Computed values

reaction of IrCl(CO)3 with HCOOH to form Ir(HCOO)(CO)3 and HCl in the gas phase by PBE0-D3(BJ)//ωB97X-D3(BJ) (remark: the same calculation in ωB97M-V missed its lab check on transition metals' reaction enthalpies) => enthalpy change of the reaction at 298 K 45.0 kJ/mol
a Ge dangling bond (backed by two Ge and one O) near the interface of GeO2 on Ge(001), 0.9 Å into the Ge from interface 1, total charge 0, reaction: Ge-H + H2O → Ge-OH + H2 by HISS + transition-state theory with a kT/h prefactor (remark: one path at one site in one model; an end point may not be fully relaxed; more than one step, with one saddle converged; the products have a lower arrangement; not checked against measurements) => common logarithm of the zero-point-corrected back-reaction rate in s⁻¹ at 125 °C 4.4, common logarithm of the zero-point-corrected back-reaction rate in s⁻¹ at 400 °C 8.1
LaF3(0001), ligand transfer F* + SiCl4 → Cl* + SiFCl3, which hands Cl to a top La atom (originally bonded to 9 F; already with 2 Cl in place of as many F), 1.33 nm² surface cell by ωB97M-V//r²SCAN+rVV10 (remark: r2SCAN+rVV10 missed its lab check on barriers; a higher saddle may lie on the way; other bonds change too) => forward activation barrier starting from the adsorbed reactant 0.61 eV, ETS − E_separated reactants -0.07 eV, reverse barrier from the adsorbed products 1.26 eV, highest overall barrier between any state and a later state, with the desorption step counted 0.70 eV
Ta(CH3)(NH2)Cl2* dissociation into Ta(NH2)Cl2* + CH3* on the nitrogen-terminated (10-11) surface of ε-TaN by r²SCAN+rVV10//rev-vdW-DF2 (remark: the same calculation in rev-vdW-DF2 missed its lab check; the barrier may be too low, as DFT didn't follow the whole path) => activation energy from the adsorbed reactant 0.64 eV
gaseous RuF2(NH2), name: amidodifluororuthenium by PBE0-D3(BJ)//ωB97X-D3(BJ) (remark: a ground state's spin is unsure) => Eel(quartet) − Eel(doublet) -0.02 eV
bare Ru(0001), reaction MoO2Cl2 → MoO2Cl* + Cl* at a full inhibitor layer of aniline (bound by aniline → C6H6N* + ½ H2; 1.9 per nm²), 1.57 nm² cell by r²SCAN+rVV10 (remark: not checked against measurements) => energy change of reaction from isolated reactants to adsorbed products -4.10 eV
zinc-blende BP (F-43m), Hf on B's site, charge +1, Hf relaxed off the site, no free-carrier scattering, 1e20 defects/cm³ by r²SCAN + T-matrix and Boltzmann transport (remark: this method missed its lab check on dopants that give free carriers) => lattice thermal conductivity reduction at 300 K 80 %, additional thermal resistivity at 300 K 8.2 m K/kW
alpha-quartz silicon(IV) oxide, carbon-for-oxygen substitution complexed with a carbon-for-silicon substitution, charge +1, spin 1/2, about C1 symmetry, nucleus: O with 1 C at 1.33 Å and 1 Si at 1.67 Å, 1.33 Å from the atom with the most spin by r²SCAN on HSE06 geometries => electric quadrupole interaction constant eQV_zz/h of O-17 -9.49 MHz, site spin magnetisation (Voronoi-cell integration) 0.153 electrons
Al0.75Sc0.25N:P (wurtzite, 4.17% of anion sites substituted), stress-free, Al36Sc12P2N46 SQS supercell, one configuration, monodomain by HSE (remark: not checked against measurements) => elastic constant C11 320 GPa, elastic constant C12 145 GPa, elastic constant C13 119 GPa, elastic constant C33 261 GPa, elastic constant C44 100 GPa
4H-carborundum (P63mc), beryllium-for-carbon substitution, 4H, Be_C(k), q = +4, Be atom relaxed off-site, akin to an Be_i–vacancy complex by PBEsol (partly with r²SCAN force constants) + T-matrix (remark: not checked against measurements; the defect's scattering is probably a little low; a weak resonance can come from the cell's size; from a small supercell, whose images affect the defect strongly) => frequency of resonant phonon scattering 4.3 THz
the gas-phase reaction NH2I → NHI + H by PBE0-D3(BJ) (remark: not checked against measurements) => bond dissociation enthalpy at 298 K 382.6 kJ/mol, entropy of reaction at 298 K and 1 bar 115 J/(mol K)
wet-etch step in which HF in water breaks the Si-C bond of the SiC or SiCO model cluster Si(OH)3-CH2SiH3, 1 further explicit water, etchant at 1 mol/L, dissociative path by r²SCAN-D4/SMD//B3LYP-D4 (remark: this method missed its lab check; the change with temperature is unreliable) => log10 k (Eyring, per bond, k in s⁻¹, 80 °C, 1 M etchant) -9.8
a Ge dangling bond (backed by three Ge) near the interface of Al2O3 on Ge(001), 0.5 Å into the Ge from interface 2, the lower (001) face of Ge against Al2O3 by HSE (remark: one site in one model; shallow levels aren't counted) => equilibrium charge state at EF = E_VBM of Ge 0.00 e, stable charge state with the Fermi level at the conduction band minimum of Ge -1 e
homogeneous gas-phase silylation step BCl3 + SiH4 → BCl2SiH3 + HCl by CCSD(T)//ωB97X-D3(BJ) (remark: not checked against measurements) => enthalpy change of the reaction at 298 K 89.2 kJ/mol
Al substituting for Cu at the (211) twin boundary in θ-CuAl2, one antisite atom per 0.74 nm² by r²SCAN (remark: not checked against measurements) => segregation energy at the most stable site, relative to a substitutional site in bulk CuAl2 (negative = favorable segregation) -0.39 eV
SrTiO3 in the perovskite structure with 1 La and 1 Al substituting for Sr and Ti, respectively, per 4 f.u., epitaxial (001) film at a biaxial strain of -1%, most stable of the arrangements tested, P2 structure by r²SCAN+rVV10 (remark: not checked against measurements; for one orientation of the dopants) => strain energy relative to the unstrained cell 5.4 meV per formula unit, average in-plane stress (tensile positive) -2.3 GPa
silicon-doped monoclinic Hf0.5Zr0.5O2, S.G. P21/c, 3.12% cation-site doping, 3.12% of O sites vacant and uncompensated, 0 GPa, Zr16Hf15SiO62 quasirandom supercell, single configuration by HSE (remark: not checked against measurements) => calculated band gap (counting any defect levels) 1.54 eV
gas-phase dissociation MoMeCl3 → MoCl3 + CH3 by ωB97M-V//ωB97X-D3(BJ) (remark: not checked against measurements) => BDE(0 K) 2.22 eV
a C vacancy near the interface of SiO2 on the polar faces of 4H-SiC, 6.4 Å into the 4H-SiC from interface 1, the Si face, (0001), of 4H-SiC against SiO2, at a site bonded to 4 Si by HISS (remark: one site in one model; the same calculation in HSE06 missed its lab check) => +2/+1 CTL referenced to the 4H-SiC VBM 1.91 eV, +1/0 CTL referenced to the 4H-SiC VBM 1.98 eV, 0/-1 CTL referenced to the 4H-SiC VBM 3.12 eV, -1/-2 CTL referenced to the 4H-SiC VBM 3.18 eV
α-Al2O3 (R-3c), Cu on Al's site, charge +1, spin 1/2, about C1 symmetry, nucleus: O with 3 Al at 1.87 to 1.99 Å and 1 Cu at 1.92 Å, 1.92 Å from the atom with the most spin by r²SCAN on HSE06 geometries (remark: in a test radical the isotropic part was over 25% off the all-electron value) => ¹⁷O hyperfine coupling (Axx + Ayy + Azz)/3 -38.7 MHz, ¹⁷O axial hyperfine parameter b with A∥ = a + 2b -18.8 MHz
amorphous Ta2O5 with 4.7 OH/nm², MoCl5 adsorbed on a full inhibitor layer of acetylacetone (enol) (bound by Hacac + OH* → C5H7O2* + H2O; 3.1 per nm²), less one molecule per cell,, 1.27 nm² supercell, gas pressure 10 Pa by transition-state theory on optB88-vdW//r²SCAN+rVV10 (remark: not checked against measurements; one patch of a glass that a learned potential made; the slab has a lower form; with estimated vibrations) => common logarithm of the fraction of sites occupied by the intact molecule at equilibrium at 400 °C, disregarding reactions -1.8
electron-impact ion-pair formation from gas-phase CF3CF2CH3 producing C2F5⁻ and CH3⁺, parent molecule: 1,1,1,2,2-pentafluoropropane by r²SCAN-D4//ωB97X-D3(BJ) (remark: not checked against measurements) => thermochemical threshold at 0 K 12.39 eV
the reaction SiHN(C(CH3)(NCH3))(CH3)* → Me-amd* + SiH* on Rh(111), Me-amd: N,N'-dimethylacetamidinate by rev-vdW-DF2 (remark: not checked against measurements) => energy of reaction with all species adsorbed separately -0.10 eV
amorphous oxide of In and Zn in the atomic ratio 1:5, O atom (bonded to 1 In and 3 Zn; 3.15 Å from the defect) at interstitial H (charge -1; as H on metal; nearest metals Zn at 1.6 Å, Zn at 1.7 Å, Zn at 2.4 Å, Zn at 2.6 Å and Zn at 3.1 Å) by r²SCAN (remark: such values missed their lab check; a learned potential made the glass; usually not the lowest form at this charge) => ¹⁷O C_Q 2.23 MHz, quadrupole asymmetry parameter η 0.48